Simulation summary

Crystal  Space group  Method  Result
ReK2I2Br4  No. 12  HSE  calculated least direct gap 2.64 eV
Ta2Ca3O8  No. 64  r²SCAN  elastic constant (C11) 148 GPa; elastic constant (C12) 64.8 GPa; elastic constant (C13) 48.6 GPa; elastic constant (C22) 151 GPa; elastic constant (C23) 56.8 GPa; elastic constant (C33) 142 GPa
Au2RuSc3  No. 123  r²SCAN  mean Bader basin volume (Sc) 10.6 Å³; mean Bader basin volume (Ru) 24.3 Å³; mean Bader basin volume (Au) 26.8 Å³
PaGa2Cl8  No. 12  r2SCAN+rVV10  calculated least direct gap 1.08 eV; calculated band gap with spin-orbit coupling 0.95 eV